Simulation summary

Mg2ZnAl6 (C2/m)
functional: HSE06
energy of formation: 0.04 eV per atom

Sc6P3TeSe2 (C2/m)
functional: LDA
remark: doubtful: it includes the strain energy of another functional's geometry
energy of formation: -1.62 eV per atom